## triclinic Na2Mn2As2O7(AsO4) (P1, #1), element: Na
r²SCAN+U results
energy above the convex hull with all sodium removed: 50 meV per atom

## namansilite (NaMnSi2O6), element: Na
r²SCAN+U results
energy above the convex hull with all sodium removed: 91 meV per atom

## monoclinic NaMnBO3 (C2/c, #15)
r²SCAN+U results
energy above the convex hull with all sodium removed: 95 meV per atom

## orthorhombic NaSrCo2F7 (Imma, #74), element: Na
r²SCAN results
energy above the convex hull with all sodium removed: 61 meV per atom